Simulation summary

- Fr2K4I4BrCl [Cm]: PBEsol bulk modulus 12 GPa
- AgCaGaY [F4̄3m, #216]: PBEsol bulk modulus 59 GPa
- Cd₄OSe₃ [Cm, #8]: PBEsol bulk modulus 47 GPa
- BaAs [P-6m2]: SG4 bulk modulus 35 GPa